First-principles data

Crystal  Space group  System  Functional  Remark  Net spin on the atom (in its Voronoi cell) [electrons]
4H-SiC  P6₃mc  nearest-neighbor V_{Si}–Ti_{Si} pair, 4H polytype, charge -2, spin 1, on the hexagonal site of Si and the quasi-cubic site of Si, about Cs symmetry, nucleus: Ti with 4 C at 1.85 to 2.10 Å, part of the defect, 4.4 Å from the atom with the most spin  r2SCAN on HSE06 geometries  -  -0.005
diamond cubic Si  -  point defect Ti_{Si}, charge -1, spin 1/2, about D2d symmetry, nucleus: Si with 4 Si at 2.34 to 2.36 Å, 5.98 Å from the atom with the most spin, mean of 8 alike  HSE06  sensitive to the k-mesh  0.001